bare Ru(0001) versus hydroxylated monoclinic ZrO2(-111), with 4.5 bridging OH per nm², initial uptake of (1-ethyl-1,4-cyclohexadiene)(ethylbenzene)ruthenium with no inhibitor, precursor at 10 Pa; transition-state theory on rev-vdW-DF2//r2SCAN+rVV10 (no better than guessing on published processes) (remark: this method missed its lab check on sticking probabilities; first steps on ideal surfaces, not a film's selectivity; the limits are for a further step that takes 1 s or no time; this approach missed its lab check on selectivity; uptake on Ru(0001) may be too high; uptake on ZrO2 may be too low); lower limit of the common logarithm of the Ru(0001)-to-ZrO$_2$ uptake-rate ratio at 150 °C 12.3; lower limit of the common logarithm of the Ru(0001)-to-ZrO$_2$ uptake-rate ratio at 250 °C 11.1; lower limit of the common logarithm of the Ru(0001)-to-ZrO$_2$ uptake-rate ratio at 350 °C 10.3; upper end of the range of log10(rate on Ru(0001) / rate on ZrO$_2$) for uptake at 150 °C 17.6; upper end of the range of log10(rate on Ru(0001) / rate on ZrO$_2$) for uptake at 250 °C 18.0; upper end of the range of log10(rate on Ru(0001) / rate on ZrO$_2$) for uptake at 350 °C 18.2
gas-phase dissociation ZnEt2(NHMe2) → ZnEt(NHMe2) + C2H5; r2SCAN-D4//ωB97X-D3(BJ) (remark: not checked against measurements); bond dissociation energy at 0 K 2.64 eV